Simulation summary

[LDA] ZrTiGe (P4/nmm): density of states N(E) averaged over approximately E_F ± 0.4 eV = 0.808 states/eV per atom
[r2SCAN] Li4SrP2 (R-3m): theoretical direct band gap = 2.212 eV
[r²SCAN+D3(BJ)-ATM] Mo2O8Zr (No. 31), +1.6% biaxial strain in the (001) plane, other dimensions held: direction-averaged optical dielectric constant = 3.381, direction-averaged n(0) = 1.839
[PET-OMat-S (machine-learned potential)] CdMg2Se5Zn2 (No. 160): single-crystal elastic constant C44 = 15.97 GPa, Poisson's ratio (Hill) = 0.325, longitudinal wave speed c_L in a polycrystal = 4.092 km/s, speed of sound (shear waves, polycrystal) = 2.085 km/s, elastic-constant Debye temperature T_D = 234.3 K
[HISS] PdTe5 (No. 10), +5.4% shear strain between [100] and [010] (remark: without LO-TO splitting): highest optical phonon frequency at Γ = 193 cm-1
[r²SCANh] BiHf2NaO6 (No. 146), +3% uniaxial strain along [11-20], other dimensions held: theoretical direct band gap = 4.529 eV
[r²SCAN+rVV10] AlMg2Rh4Si (No. 123) (remark: doubtful: it includes the strain energy of another functional's geometry): E_f = -0.9 eV per atom
[PBEsol] CsSSeY (No. 160): mean atomic volume = 30 Å³/atom
[LDA] W3Ru (Pm-3m): density of states N(E) averaged over approximately E_F ± 0.2 eV = 0.976 states/eV per atom, average v_F = 5.861 10⁵ m/s
[SevenNet-0 (machine-learned potential)] In4SrY (No. 119) (remark: without LO-TO splitting): highest optical phonon frequency at Γ = 164 cm-1
[HSE06] CGe2SiSn4 (No. 38): theoretical E_gap = 0.0 eV
[WC] In2Se4Sr (No. 97): E_f = -1.0 eV per atom